compound	case	functional	remark	free-surface segregation energy from a substitutional site in bulk CoSi2 (negative if bound) (solute on the CoSi2 fracture surface) [eV]
C replacing Si at the coincidence-lattice interface between Si-terminated CoSi2(111) and N-terminated TaN(0001) in the WC structure	areal solute density 1/0.86 nm⁻², commensurate 7:12 surface cells, θ = 10.9°, ε(TaN) = -2.2%, -2.2%	r²SCAN	not checked against measurements; an idealized interface, with no sites tried inside the TaN; a lower structure may exist; the clean interface may be only metastable; the conductor would break within itself first; the fracture surfaces are metastable	-0.91